First-principles data

1. triclinic Bi4Ta2O11 (P-1, No. 2), native tantalum interstitial, defect formation energy minimized over growth conditions: r2SCAN with HSE06 band edges (remark: further charges may be stable) formation energy with Fermi level in mid gap 3.46 eV